DFT results

monoclinic TiMo4S8Se2 (space group Cm, No. 8), isolated sheet, number of layers: 1 by HSE03 (remark: doubtful) -> ionization energy 5.93 eV